With transition-state theory on ωB97M-V//r2SCAN+rVV10, we obtain for the reaction O-H* + ZnEt2 → O-ZnEt* + C2H6 (ZnEt2 = diethylzinc) at a full inhibitor layer of (dimethylamino)trimethylsilane (bound by SiMe3(NMe2) + H* → SiC3H9* + C2H7N; 2.5 per nm²) on amorphous HfO2 with 6.7 OH per nm² (1.19 nm² cell, gas at 10 Pa) (remark: not checked against measurements; one patch of a glass that a learned potential made; with estimated vibrations) an activation energy of the reaction from the adsorbed state, from the local Arrhenius slope at 250 °C of 0.54 eV, a log10 of the surface reaction rate constant relative to the adsorbed state, k in s⁻¹, T = 250 °C of 5.8, a log k_b (base 10, backward reaction, s⁻¹) at 250 °C of -5.4 and a log10 of the reactive uptake coefficient at 250 °C of -5.7.
With transition-state theory on r2SCAN+rVV10, we obtain for the reaction MoO2Cl2 → MoO2Cl* + Cl* at a full inhibitor layer of 2,2,6,6-tetramethyl-3,5-heptanedione (enol) (bound by Hthd → C11H19O2* + ½ H2; 1.7 per nm²) on clean TiN(100) (surface cell area 1.78 nm², p = 10 Pa) (remark: not checked against measurements; from a constrained structure, not a true saddle; its electronic state is in doubt; the adsorbed precursor is ionized, so this holds only at about one per cell; the rate leaves out the wait in a deeper state, so may be far too fast; the top may be a constrained point on the way into the layer; with estimated vibrations) an activation energy of the reaction from the adsorbed state, from the local Arrhenius slope at 400 °C of 0.27 eV, a log10 of the attempt frequency for reaction from the adsorbed state in s⁻¹ at 400 °C of 12.2 and a log10 of the surface reaction rate constant relative to the adsorbed state, k in s⁻¹, T = 400 °C of 10.2.
With transition-state theory on rev-vdW-DF2//r2SCAN+rVV10, we obtain for the reaction [C6H5O]* + HfCl4 → Cl* + [C6H5O]HfCl3 at a full inhibitor layer of phenol (bound by phenol + OH* → C6H5O* + H2O; 4.1 per nm²), less one molecule per cell, on non-crystalline SiO2 with 4.1 surface OH groups per square nanometer (surface cell area 1.45 nm², p = 10 Pa) (remark: not checked against measurements; an unconfirmed saddle; one patch of a glass that a learned potential made; the slab has a lower form; with estimated vibrations) a log10 of the net rate per site in s⁻¹ at 150 °C, ignoring competing reactions of -11.4, a log10 of the net rate per site in s⁻¹ at 250 °C, ignoring competing reactions of -9.5 and a log10 of the net rate per site in s⁻¹ at 350 °C, ignoring competing reactions of -8.1.
With transition-state theory on r2SCAN+rVV10, we obtain for the reaction [C5H4N]* + Ru(tmm)(CO)3 → [C5H4N]Ru(tmm)(CO)2* + CO (Ru(tmm)(CO)3 = tricarbonyl(trimethylenemethane)ruthenium) at a full inhibitor layer of pyridine (bound by pyridine → C5H4N* + ½ H2; 4.2 per nm²) on bare Pt(111) (1.67 nm² cell, gas at 10 Pa) (remark: not checked against measurements; a structure isn't fully relaxed; from a constrained structure, not a true saddle; other bonds change too; the top may be a constrained point on the way into the layer; with estimated vibrations) a log10 of the attempt frequency for reaction from the adsorbed state in s⁻¹ at 250 °C of 11.8 and a log10 of the surface reaction rate constant relative to the adsorbed state, k in s⁻¹, T = 250 °C of -14.0.
With transition-state theory on HSE06-D3(BJ)//r2SCAN+rVV10, we obtain for the reaction O-H* + Ru(EtCp)(dmpd) → O-Ru(dmpd)* + EtCpH (Ru(EtCp)(dmpd) = (2,4-dimethylpentadienyl)(ethylcyclopentadienyl)ruthenium) on non-crystalline Ta2O5 with 4.7 surface OH groups per square nanometer (surface cell area 1.27 nm², p = 10 Pa) (remark: r2SCAN+rVV10 missed its lab check on sticking probabilities; one patch of a glass that a learned potential made; the product can fall back, so it assumes a further step that takes 1 s; the saddle may be that of another motion; the slab has a lower form) a log10 of the net rate per site in s⁻¹ at 150 °C, ignoring competing reactions of -12.0, a log10 of the net rate per site in s⁻¹ at 250 °C, ignoring competing reactions of -8.3, a log10 of the net rate per site in s⁻¹ at 350 °C, ignoring competing reactions of -6.0 and a log10 of the net rate per site in s⁻¹ at 450 °C, ignoring competing reactions of -4.7.
Calculations on the reaction N-H* + MoO2Cl2 → N-MoO2Cl* + HCl at a full inhibitor layer of octylphosphonic acid (bound by OctPO3H2 + NH2* → PC8H18O3* + NH3; 4.3 per nm²) on a-Si3N4 with 4.3 NH2/nm² and 4.3 NH/nm² (surface cell area 1.16 nm², p = 10 Pa) with transition-state theory on HSE06-D3(BJ)//r2SCAN+rVV10 (remark: not checked against measurements; from a constrained structure, not a true saddle; its edge-sharing tetrahedra may be unusually reactive; one patch of a glass that a learned potential made; other bonds change too; the slab has a lower form; the true top may be higher; with estimated vibrations) yield a log10 of the net rate per site in s⁻¹ at 250 °C, ignoring competing reactions of -12.1, a log10 of the net rate per site in s⁻¹ at 400 °C, ignoring competing reactions of -9.4 and a log10 of the net rate per site in s⁻¹ at 550 °C, ignoring competing reactions of -7.7.
Calculations on the reaction CoCp(CO)2 → C7H4CoO2* + H* (by C-H scission; CoCp(CO)2 = dicarbonyl(cyclopentadienyl)cobalt) on clean (111) facet of Cu (surface cell area 0.88 nm², p = 10 Pa) with transition-state theory on rev-vdW-DF2//r2SCAN+rVV10 (remark: this method missed its lab check on sticking probabilities) yield a log k_b (base 10, backward reaction, s⁻¹) at 250 °C of 4.8 and a log10 of the reactive uptake coefficient at 250 °C of -7.5.
With r2SCAN+rVV10, we obtain for the reaction Rh(acac)3 → C15H20O6Rh* + H* (by C-H scission; Rh(acac)3 = tris(acetylacetonato)rhodium) at a full inhibitor layer of aniline (bound by aniline → C6H6N* + ½ H2; 1.9 per nm²), less one molecule per cell, on bare Ru(0001) (1.57 nm² cell) a transition-state Bader charge of the reacting Ru atom of 0.07 e, a transition-state Bader charge of the reacting C atom of -0.09 e and a transition-state Bader charge of the reacting H atom of -0.05 e.
With rev-vdW-DF2//r2SCAN+rVV10, we obtain for the reaction O-H* + HfCl4 → O-HfCl3* + HCl at a full inhibitor layer of 3-hexyne (bound by hexyne + H* → C6H11*; 2.8 per nm²) on Cu2O(100) with a bridging OH density of 5.6 nm⁻², as a model of the native oxide on Cu (surface cell area 1.43 nm²) (remark: not checked against measurements) a ΔE_rxn (separated reactants → separated products) of -0.40 eV.
With transition-state theory on optB88-vdW//r2SCAN+rVV10, we obtain for the reaction MoF6 → MoF4* + F* + F* at a full inhibitor layer of acetic acid (bound by AcOH → C2H3O* + O* + ½ H2; 3.9 per nm²), less one molecule per cell, on clean (110) facet of Mo (surface cell area 1.54 nm², p = 10 Pa) (remark: not checked against measurements; from a constrained structure, not a true saddle; other bonds change too; with estimated vibrations) a log k_b (base 10, backward reaction, s⁻¹) at 400 °C of 11.6 and a log10 of the reactive uptake coefficient at 400 °C of -2.8.
With transition-state theory on r2SCAN+rVV10, we obtain for the reaction [C6H5N]H* + Hf(NMe2)4 → [C6H5N]Hf(NMe2)3* + HNMe2 (Hf(NMe2)4 = tetrakis(dimethylamido)hafnium) at a full inhibitor layer of aniline (bound by aniline → C6H6N* + ½ H2; 3.9 per nm²) on pristine cubic TaN(100), distorted (surface cell area 1.54 nm², p = 10 Pa) (remark: not checked against measurements; from a constrained structure, not a true saddle; its electronic state is in doubt; the final products' energy is unknown; the ideal slab's distortion is peculiar to this cell; with estimated vibrations) a log10 of the net rate per site in s⁻¹ at 150 °C, ignoring competing reactions of -51.5, a log10 of the net rate per site in s⁻¹ at 250 °C, ignoring competing reactions of -43.4 and a log10 of the net rate per site in s⁻¹ at 350 °C, ignoring competing reactions of -37.8.
Calculations on the reaction Si-H* + MoO2Cl2 → Si-MoO2Cl* + HCl on Si(110), with one H on each top Si atom (1.25 nm² cell, gas at 10 Pa) with transition-state theory on rev-vdW-DF2//r2SCAN+rVV10 (remark: this method missed its lab check on sticking probabilities; a higher saddle may lie on the way; a spin crossing wasn't calculated; an unconfirmed saddle; from a constrained structure, not a true saddle; the product isn't quite the equation's) yield a log10 of the net rate per site in s⁻¹ at 150 °C, ignoring competing reactions of -16.3, a log10 of the net rate per site in s⁻¹ at 250 °C, ignoring competing reactions of -13.1, a log10 of the net rate per site in s⁻¹ at 350 °C, ignoring competing reactions of -11.0 and a log10 of the net rate per site in s⁻¹ at 450 °C, ignoring competing reactions of -9.4.